clean 2×1-reconstructed Si(001) surface, band of the antisymmetric Ge-H stretch of GeH2 bonded to Ge (one mode per cell) at the reacting site after the step Ge2H6(g) → Ge2H5* + H* (at neighbouring atoms of two dimers in one row (bare Si and bare Si)), cell area 2.4 nm² | r2SCAN+rVV10 (remark: not checked against measurements; this method's intensities are noisy on Si and Ge, and weak ones by twofold or more; the product may have lower forms) | infrared intensity per cell for polarization perpendicular to the surface 1.5 km/mol
amorphous SiO<sub>2</sub> with 4.1 OH/nm², band of the rock of CH3 bonded to N (the lower in wavenumber of 2 such; 3 modes per cell) at the reacting site after the step O-H* + SiMe3(NMe2) → O-SiMe2(NMe2)* + CH4, cell area 1.5 nm² | GGA-PBEsol (remark: not checked against measurements; one small patch, and a learned potential made the glass; the product may have lower forms) | infrared intensity per cell for polarization perpendicular to the surface 25 km/mol